Q: What does DD-RSH-CAM give for a B_Sc center in scandium aluminum nitride (ScAl₇N₈) in No. 8 (ordered alloy)?
A: The d_min(B–N), q = +1 is 1.53 Å and the B dopant offset from the lattice site at q = +1 is 0.45 Å.

Task: estimate the DD-RSH-CAM result for a B_Ga center in gallium nitride (GaN).
Answer: d_min(B–N), q = +1 1.52 Å and B dopant offset from the lattice site at q = +1 0.50 Å